Simulation summary

compound; symmetry; functional; O quadrupolar coupling magnitude [MHz]; O NQR frequency ν_NQR (highest line) [MHz]
LuU4O4S5; I4/mmm; DFT-r2SCAN; 0.455; 0.134